Tl2Cu2NiF6 (C2/m, monoclinic) | r2SCAN+U shifted to the HSE06 gap | RI (long-wavelength limit) 1.93 | electronic dielectric constant 3.74 | optical constant n at 589 nm 2.00 | birefringence Δn at long wavelengths 0.202 | double refraction for 589 nm light 0.233 | constringence 17
TiV2Sn (P42/mmc, tetragonal) | r2SCAN | number of electrons in occupied 3d states per Ti atom 3.0 | titanium 3d band centre (filled states only, Fermi level at zero) -1.48 eV | number of electrons in occupied 3d states per V atom 3.9 | vanadium 3d band centre (filled states only, Fermi level at zero) -1.54 eV | number of electrons in occupied 5s states per Sn atom 1.3 | tin 5s band centre (filled states only, Fermi level at zero) -8.56 eV
Na4Ce3PuS8 (R-3m) | r2SCAN | shortest Pu–S bond length 2.83 Å | shortest Ce–S bond length 2.86 Å | shortest Na–S bond length 2.96 Å
C3H12Li2N6O7S (C2/c, monoclinic) | r2SCAN+rVV10 | C44 4.8 GPa | C55 6.5 GPa | C66 9.6 GPa | C15 6.7 GPa | C25 1.3 GPa | C35 0.8 GPa